- Sc$_6$Mg$_2$N (space group Fm$\bar{3}$m, #225): r²SCAN colour CIELAB (L*) 77, colour CIELAB (a*) 6, colour CIELAB (b*) 13, colour CIELAB (C*) 14
- NiAu2Sb6 (space group P-31m): r2SCAN+rVV10 colour CIELAB (L*) 87, colour CIELAB (a*) 2, colour CIELAB (b*) 1, colour CIELAB (C*) 3
- Pd$_4$CuAgAu$_2$ (space group P4/mmm, #123): r²SCAN colour CIELAB (L*) 81, colour CIELAB (a*) 1, colour CIELAB (b*) 7, colour CIELAB (C*) 7
- Li$_3$PmBi$_2$ (space group P$\bar{3}$m1, #164): r²SCAN colour CIELAB (L*) 70, colour CIELAB (a*) 5, colour CIELAB (b*) -3, colour CIELAB (C*) 6
- YMgPdIn (space group F$\bar{4}$3m, #216): r²SCAN colour CIELAB (L*) 66, colour CIELAB (a*) 16, colour CIELAB (b*) -4, colour CIELAB (C*) 17
- ScAgGe (space group P$\bar{6}$2m, #189): r²SCAN colour CIELAB (L*) 76, colour CIELAB (a*) -1, colour CIELAB (b*) 0.00, colour CIELAB (C*) 1
- Eu$_2$AgSi$_3$ (space group Fddd, #70): r²SCAN colour CIELAB (L*) 71, colour CIELAB (a*) -2, colour CIELAB (b*) -2, colour CIELAB (C*) 3
- Zr2Pt3Zn (space group P4mm): r²SCAN colour CIELAB (L*) 74, colour CIELAB (a*) -2, colour CIELAB (b*) 0.00, colour CIELAB (C*) 2
- YScNiIr (space group F-43m): r²SCAN colour CIELAB (L*) 69, colour CIELAB (a*) 9, colour CIELAB (b*) 7, colour CIELAB (C*) 11
- SrMg9Pd3 (space group C2/m): r²SCAN colour CIELAB (L*) 90, colour CIELAB (a*) -1, colour CIELAB (b*) 11, colour CIELAB (C*) 11
- Sc$_5$NS$_4$ (space group I4/m, #87): r²SCAN colour CIELAB (L*) 65, colour CIELAB (a*) 8, colour CIELAB (b*) 39, colour CIELAB (C*) 40
- Ag6RhF8 (space group R-3m): r²SCAN colour CIELAB (L*) 43, colour CIELAB (a*) 3, colour CIELAB (b*) 0.00, colour CIELAB (C*) 3